DFT results

With r²SCAN+rVV10, we obtain for BaAl2Te2Se2 (Cccm) an effective mass of holes in the b direction of 0.35 m₀, a hole mass along the a-axis of 1.0 m₀ and an effective mass of holes in the c direction of 7.7 m₀. Calculations on LiMg2OsH7 (P63/mmc) with r²SCAN yield a hole effective mass in the ab plane of 4.3 m₀ and an effective mass of holes in the c direction of 3.7 m₀. Calculations on NaInSiF6 (P312) with r²SCAN yield a hole effective mass in the ab plane of 2.1 m₀ and an effective mass of holes in the c direction of 1.7 m₀. With r²SCAN+rVV10, we obtain for CsCuIBr6 (P1) a hole effective mass at 2° from the normal to the ab plane of 3.1 m₀, a hole effective mass mh* at 12° to the [110] axis of 15 m₀ and a hole effective mass mh* at 18° to the [1−10] axis of 18 m₀. Calculations on LiCuZrS3 (#11) with r²SCAN yield an effective mass of holes in the b direction of 0.36 m₀, a mh* (15° from c) of 1.8 m₀ and a hole effective mass at 15° from the normal to the bc plane of 4.8 m₀. Calculations on C6H16Cu2F4N2O6P2 (#14) with r²SCAN+rVV10 yield an effective mass of holes in the c direction of 14 m₀. With r²SCAN, we obtain for CaAgCu2F8 (#82) a hole effective mass in the ab plane of 31 m₀. With r²SCAN+rVV10, we obtain for C22H24S2 (#2) a hole mass along the a-axis of 1.2 m₀. Calculations on BaNiPdO4 (#74) with r²SCAN+U yield a hole mass along the a-axis of 0.86 m₀, an effective mass of holes in the c direction of 2.1 m₀ and an effective mass of holes in the b direction of 4.6 m₀. Calculations on Ca4Mn2O7 (#64) with r²SCAN+U yield an effective mass of holes in the c direction of 0.85 m₀ and an effective mass of holes in the b direction of 1.8 m₀. Calculations on C22H18Br2N2O8 (#12) with r²SCAN+rVV10 yield an effective mass of holes in the c direction of 8.5 m₀ and an effective mass of holes in the b direction of 35 m₀. With r²SCAN, we obtain for Ca3TeO6 (#146) a hole effective mass in the ab plane of 4.0 m₀ and an effective mass of holes in the c direction of 10 m₀. With r²SCAN+rVV10, we obtain for In2SnI2Br2 (C2/m) a hole effective mass at 2° from the normal to the bc plane of 0.38 m₀, a mh* (2° from c) of 0.81 m₀ and an effective mass of holes in the b direction of 0.86 m₀. With r²SCAN, we obtain for YSeF (#11) an effective mass of holes in the b direction of 0.31 m₀, a hole effective mass at 11° from the normal to the bc plane of 1.5 m₀ and a mh* (11° from c) of 1.7 m₀. With r²SCAN, we obtain for K2GeF8 (#12) an effective mass of holes in the b direction of 6.5 m₀ and an effective hole mass along a direction 7° from the a axis of 9.4 m₀. Calculations on BaTbAgS3 (#12) with r²SCAN+rVV10 yield an effective mass of holes in the b direction of 0.38 m₀, an effective mass of holes in the c direction of 0.74 m₀ and a hole effective mass perpendicular to the bc plane of 17 m₀. Calculations on C12H18Cl2N2O2 (#2) with r²SCAN+rVV10 yield a hole effective mass at 18° from the normal to the ab plane of 12 m₀ and a hole effective mass mh* at 14° to the [110] axis of 20 m₀. Calculations on PdAs2O6 (#162) with r²SCAN yield a hole effective mass in the ab plane of 6.5 m₀ and an effective mass of holes in the c direction of 3.4 m₀. Calculations on MnAmSbO6 (#163) with r²SCAN+U yield a hole effective mass in the ab plane of 8.9 m₀ and an effective mass of holes in the c direction of 5.2 m₀. Calculations on HgInSCl (#160) with r²SCAN+rVV10 yield a hole effective mass in the ab plane of 0.67 m₀ and an effective mass of holes in the c direction of 3.6 m₀. With r²SCAN+rVV10, we obtain for C16H13N3O (#7) a hole effective mass mh* at 16° to the [10−1] axis of 8.8 m₀, an effective mass of holes in the b direction of 12 m₀ and a hole effective mass at 22° from the normal to the ab plane of 35 m₀. With r²SCAN, we obtain for CsNbO(SO4)2 (#62) an effective mass of holes in the c direction of 16 m₀ and an effective mass of holes in the b direction of 18 m₀. With r²SCAN, we obtain for Y5O4(SeO3)2Br3 (#12) an effective hole mass along a direction 8° from the a axis of 5.3 m₀, an effective mass of holes in the b direction of 5.7 m₀ and a hole effective mass at 8° from the normal to the ab plane of 20 m₀. Calculations on Na4CeO4 (#12) with r²SCAN yield a hole effective mass mh* at 23° to the [101] axis of 2.3 m₀, an effective hole mass mh parallel to [10−1] of 15 m₀ and an effective mass of holes in the b direction of 36 m₀.